Simulation summary

When the cyclo[CH2CH2CH2CH2CHCH] surface species on molybdenum (111) is calculated with rev-vdW-DF2 (remark: this method missed its lab check), the adsorption energy (negative values indicate binding) is -1.61 eV and the formation energy relative to CH4(g) and H2(g) is 3.62 eV.
When EtOH adsorbed on Si(100)-(2×1), with one Cl on each dimer atom (coverage 0.85 per nm², intact) is calculated with r²SCAN+rVV10 (remark: not checked against measurements), the E_ads (negative for stable adsorption) is -0.25 eV.
We ran RPBE-D3//r²SCAN+rVV10 on Hf(NEt2)4 adsorbed on hydroxylated anatase TiO2(001), with 4.7 terminal OH per nm² (coverage 0.39 per nm², intact) (remark: not checked against measurements; the gap nearly closes, so it's sensitive to the cell and method; the real surface's reconstruction is left out; at best metastable, as a reacted form is lower in r2SCAN+rVV10) and found that its E_ads (negative for stable adsorption) is -1.15 eV.
We ran r²SCAN+rVV10 on Pt(MeCp)Me3 adsorbed on bare InP(110) (coverage 0.68 per nm², intact) (remark: this method missed its lab check; partly dissociated, with a bond stretched by over 18%) and found that its E_ads (negative for stable adsorption) is -1.30 eV.
When pyridine adsorbed on dried amorphous SiO2, with strained, exposed Si and 1.4 free OH per nm² (coverage 0.69 per nm², intact) is calculated with rev-vdW-DF2//r²SCAN+rVV10 (remark: the same calculation in r2SCAN+rVV10 missed its lab check; one small patch, and a learned potential made the glass; the surface is metastable, as it has a lower form), the E_ads (negative for stable adsorption) is -1.75 eV.
When Ti(OiPr)4 adsorbed on bare β-Ga2O3(010) (coverage 0.49 per nm², intact) is calculated with ωB97M-V//r²SCAN+rVV10 (remark: not checked against measurements; the surface is metastable, as it has a lower form), the E_ads (negative for stable adsorption) is -5.05 eV.
When F adatom on the Si-terminated (110) surface of Mo5Si3 is calculated with rev-vdW-DF2 (remark: this method missed its lab check), the adsorption energy (negative values indicate binding) is -5.05 eV and the formation energy relative to HF(g) and H2(g) is -1.15 eV.
When SiCl3N(CH3)2 on δ-Ni2Si(100), Ni-terminated, in the b < a < c axis setting is calculated with rev-vdW-DF2 (remark: this method missed its lab check), the adsorption energy (negative values indicate binding) is -1.44 eV and the formation energy against CH4(g), NH3(g), SiH4(g), HCl(g) and H2(g) is -2.53 eV.
When HfF4 adsorbed on bare RuO2(110) (coverage 0.85 per nm², intact) is calculated with rev-vdW-DF2 (remark: the same calculation in r2SCAN+rVV10 missed its lab check), the E_ads (negative for stable adsorption) is -2.34 eV.
When SiCl3F on the Co/Si-terminated (100) surface of CoSi is calculated with r²SCAN+rVV10//rev-vdW-DF2 (remark: the same calculation in rev-vdW-DF2 missed its lab check; the slab's lower magnetic state isn't used), the adsorption energy (negative values indicate binding) is -0.70 eV and the E_form using HF, SiH4, HCl and H2 gases as references is -4.57 eV.
When HfCl4 on a-Si3N4 with 4.3 NH2 and 4.3 NH per nm² (coverage 0.86 per nm², intact) is calculated with rev-vdW-DF2//r²SCAN+rVV10 (remark: not checked against measurements; one small patch, and a learned potential made the glass; the surface is metastable, as it has a lower form), the E_ads (negative for stable adsorption) is -1.84 eV.
We ran rev-vdW-DF2//r²SCAN+rVV10 on atomic H adsorbed on bare bixbyite In2O3(111) (coverage 0.56 per nm²) (remark: not checked against measurements; a self-trapped state could be lower; the gap nearly closes, so it's sensitive to the cell and method) and found that its E_ads (negative for stable adsorption) is -3.77 eV and its ΔE_ads relative to ½ H2(g) is -1.34 eV.
When SiH2(NMe2)2 adsorbed on amorphous Al2O3 with 7.2 OH per nm² (coverage 0.90 per nm², intact) is calculated with HSE06-D3//r²SCAN+rVV10 (remark: not checked against measurements; one small patch, and a learned potential made the glass; the surface is metastable, as it has a lower form), the E_ads (negative for stable adsorption) is -1.40 eV.
When SiCl4(ads) on CoSi2(111) with Si termination is calculated with optB88-vdW//rev-vdW-DF2 (remark: the same calculation in rev-vdW-DF2 missed its lab check), the adsorption energy (negative values indicate binding) is -0.51 eV and the formation energy (gas-phase references: HCl, SiH4, H2) is -3.77 eV.
We ran rev-vdW-DF2//r²SCAN+rVV10 on PH3/Si0.5Ge0.5(100)-p(2×2), bare surface, buckled dimers (coverage 0.82 per nm², intact) (remark: the same calculation in r2SCAN+rVV10 missed its lab check; one random arrangement of the alloy) and found that its E_ads (negative for stable adsorption) is -1.05 eV.
We ran r²SCAN+rVV10 on CF2 on clean MgO(100) (coverage 0.71 per nm², intact) (remark: not checked against measurements; at best metastable, as a reacted form is lower in r2SCAN+rVV10) and found that its E_ads (negative for stable adsorption) is -1.75 eV.
When Si2H6 adsorbed on Ru(0001) precovered with 5.9 O per nm² (1.02 nm² cell) is calculated with r²SCAN+rVV10//rev-vdW-DF2 (remark: the same calculation in rev-vdW-DF2 missed its lab check on clean surfaces; an adsorbate has partly split; it may split as it lands), the adsorption energy (negative values indicate binding) is -4.63 eV.
We ran rev-vdW-DF2 on Rh(EtCp)(chd) adsorbed on Rh(211) (chd: 1,3-cyclohexadiene) (remark: this method missed its lab check) and found that its adsorption energy (negative values indicate binding) is -3.63 eV and its reaction energy of formation from solid rhodium, gaseous CH4 and gaseous H2 is 10.09 eV.
We ran r²SCAN+rVV10 on MeOH adsorbed on amorphous HfO2 with 6.7 OH per nm² (coverage 0.84 per nm², intact) (remark: not checked against measurements; one small patch, and a learned potential made the glass) and found that its E_ads (negative for stable adsorption) is -1.14 eV.
When RuCp2 adsorbed on fluorinated wurtzite ZnO(10-10), with 11.9 F per nm² (coverage 0.75 per nm², intact) is calculated with ωB97M-V//r²SCAN+rVV10 (remark: not checked against measurements; the surface is metastable, as it has a lower form; a bond of the surface opens), the E_ads (negative for stable adsorption) is -1.26 eV.
We ran RPBE-D3//r²SCAN+rVV10 on HfCl4 adsorbed on hydroxylated hexagonal La2O3(0001), with 10.0 OH per nm² (coverage 0.83 per nm², intact) (remark: not checked against measurements; one of several forms of this termination; the surface is metastable, as it has a lower form; a bond of the surface opens) and found that its E_ads (negative for stable adsorption) is -3.19 eV.
We ran RPBE-D3//r²SCAN+rVV10 on Mo(C6H6)2-adsorbed hydroxylated m-ZrO2 (-111) surface, 4.5 bridging OH groups/nm² (coverage 0.75 per nm², intact) (remark: not checked against measurements) and found that its E_ads (negative for stable adsorption) is -0.94 eV.
When PhSH adsorbed on bare TiN(100) (coverage 0.86 per nm², intact) is calculated with rev-vdW-DF2 (remark: the same calculation in r2SCAN+rVV10 missed its lab check), the E_ads (negative for stable adsorption) is -1.03 eV.
When CH2CCH2_ads on platinum (111) is calculated with rev-vdW-DF2 (remark: this method missed its lab check), the adsorption energy (negative values indicate binding) is -2.42 eV and the formation energy relative to CH4(g) and H2(g) is 2.29 eV.